In the lab, Mg3Bi2 (P-3m1) shows a formation enthalpy of -132 kJ/mol (298 K, Knudsen effusion mass spectrometry).
Task: estimate the PBE result for α-magnesium bismuthide.
Answer: formation energy from the elements -0.2 eV/atom